DFT results

## isolated Mo adatom on strained Cu(111) (in-plane εxx = εyy = −1.5%)
DFT (PBEsol) results
remark: not checked against measurements
surface migration energy by the hopping mechanism, easiest direction: 0.019 eV